Calculated properties

[r²SCAN-D4//PBE0-D3(BJ)] gas-phase reaction V(NiPr2)4 → V(NHiPr)(NiPr2)3 + propene (remark: not checked against measurements): ΔH‡_298K for a single step = 279.4 kJ/mol
[r²SCAN-D4//PBE0-D3(BJ)] gas-phase reaction Ti(OiPr)4 → Ti(OH)(OiPr)3 + propene (remark: not checked against measurements): ΔH‡_298K for a single step = 228.0 kJ/mol
[PW6B95-D3(BJ)//ωB97X-D3(BJ)] the gas-phase oxidative addition Ru(chd)(CO)2 + SiH2Cl2 → Ru(SiH2Cl)(chd)Cl(CO)2, chd: 1,3-cyclohexadiene (remark: the same calculation in ωB97M-V missed its lab check on activation energies; part of the path wasn't followed, so the barrier may be higher): enthalpy barrier at 298 K with respect to the free reactants on the singlet potential energy surface = -17.0 kJ/mol
[r²SCAN-D4//PBE0-D3(BJ)] gas-phase reaction Rh(acac)(C2H4)2 + H2 → RhH(C2H4)2 + Hacac, acac: acetylacetonato (remark: not checked against measurements; the saddle lies below the separated products; oxidative addition wasn't searched): one-step enthalpic barrier at 298 K, measured from the isolated reactants = 113.2 kJ/mol
[ωB97M(2)//PBE0-D3(BJ)] gas-phase reaction GeI4 + HF → GeFI3 + HI (remark: not checked against measurements; the barrier from the reactants' complex may be much higher): one-step enthalpic barrier at 298 K, measured from the isolated reactants = 130.2 kJ/mol
[ωB97M-V//PBE0-D3(BJ) in PySCF] gas-phase reaction SiH3CH3 → CH4 + SiH2 (remark: this method missed its lab check on main-group barriers): activation enthalpy ΔH‡ at 298 K, one step = 301.4 kJ/mol
[ωB97M-V//ωB97X-D3(BJ)] gas-phase reaction between MoO₂Cl₂ and SiCl₃ yielding MoO₂Cl and SiCl₄ by abstraction (remark: this method missed its lab check on activation energies): doublet TS enthalpy relative to isolated reactants (T = 298 K) = -9.2 kJ/mol
[ωB97M-V//PBE0-D3(BJ)] the gas-phase reaction BH3 + HF → BH2F + H2 (remark: not checked against measurements; the barrier from the reactants' complex may be much higher): one-step enthalpic barrier at 298 K, measured from the isolated reactants = 34.4 kJ/mol, single-step Gibbs energy of the transition state relative to separated reactants at 298 K and 1 bar = 71 kJ/mol, single-step Gibbs energy of the transition state relative to separated reactants at 500 K and 1 bar = 97 kJ/mol, single-step Gibbs energy of the transition state relative to separated reactants at 700 K and 1 bar = 124 kJ/mol
[CCSD(T)//PBE0-D3(BJ)] gas-phase reaction ZrMe4 + H2S → ZrMe3(SH) + CH4 (remark: not checked against measurements; the barrier from the reactants' complex may be much higher): one-step enthalpic barrier at 298 K, measured from the isolated reactants = 20.8 kJ/mol
[PBE0-D3(BJ)] the gas-phase reaction SiMe3(NEt2) → SiMe3(NHEt) + C2H4 (remark: not checked against measurements): ΔH‡_298K for a single step = 272.1 kJ/mol, single-step entropy of the transition state relative to the reactants at 298 K and 1 bar = -4 J/(mol K)
[r²SCAN-D4//PBE0-D3(BJ)] gas-phase reaction BiH2(iBu) → BiH + isobutane (remark: not checked against measurements; the products need a change of spin): ΔH‡_298K for a single step = 137.3 kJ/mol
[PW6B95-D3(BJ)//ωB97X-D3(BJ)] gas-phase silylation Ru(CH3)Cp(CO)2 + Si2H6 → Ru(SiH3)Cp(CO)2 + SiH3CH3 (remark: not checked against measurements; part of the path wasn't followed, so the barrier may be higher): enthalpy barrier at 298 K with respect to the free reactants on the singlet potential energy surface = 134.1 kJ/mol
[ωB97M(2)//PBE0-D3(BJ)] gas-phase reaction GeMe3(OMe) → GeHMe3 + HCHO (remark: not checked against measurements): ΔH‡_298K for a single step = 272.3 kJ/mol
[ωB97M-V//PBE0-D3(BJ)] gas-phase reaction ZnH(NEtMe) → ZnH2 + MeN=CHMe (remark: not checked against measurements): ΔH‡_298K for a single step = 163.9 kJ/mol, Gibbs activation energy of the one-step reaction at 298 K and 1 bar = 164 kJ/mol, Gibbs activation energy of the one-step reaction at 500 K and 1 bar = 163 kJ/mol, Gibbs activation energy of the one-step reaction at 700 K and 1 bar = 162 kJ/mol
[r²SCAN-D4//ωB97X-D3(BJ)] gas-phase reaction RhCl(CO)₂ + H₂O₂ → Rh(OOH)(CO)₂ + HCl (remark: the same calculation in ωB97M-V missed its lab check on activation energies; the saddle lies below the separated products): enthalpy barrier at 298 K with respect to the free reactants on the singlet potential energy surface = -8.0 kJ/mol
[optB88-vdW//PBE0-D3(BJ)] the gas-phase reaction Al(CH3CH(CH2)CH3)2I → AlH(CH3CH(CH2)CH3)I + CH3C(CH2)CH3 (remark: the same calculation in ωB97M-V missed its lab check on main-group barriers; the saddle lies below the separated products): activation enthalpy ΔH‡ at 298 K, one step = 87.9 kJ/mol